At the DD-RSH-CAM level, molybdenum in an interstitial position in trigonal Te shows a d_NN(Mo–Te) at q = +2 of 2.70 Å, a d_NN(Mo–Te) at q = +1 of 2.67 Å and a d_NN(Mo–Te) at q = 0 of 2.65 Å. At the DD-RSH-CAM level, molybdenum incorporated on the arsenic sublattice in α-As2Te3 in C2/m (at the 4i position with 6 Te nearest neighbours at 2.87 Å on average) (remark: this charge state isn't settled) shows a d_NN(Mo–Te) at q = 0 of 2.76 Å and a displacement of Mo from the lattice site in charge state 0 of 0.17 Å.